r²SCAN+rVV10 gives tetragonal Pb3BiTe2 (I4/mmm, #139) a formation energy from the elements of -0.28 eV per atom.

DFT-r2SCAN predicts that monoclinic IrSiSe (P2_1/c, #14) has a formation energy from the elements of -0.65 eV per atom.